Calculated properties

Calculations on MnHg4Te5 (I-4) with r²SCAN+rVV10 yield a maximum local moment m_max of 4.33 μ_B, a magnetic polarization J of 0.00 T and a min(E_non-FM) − EFM of -14 meV per magnetic atom.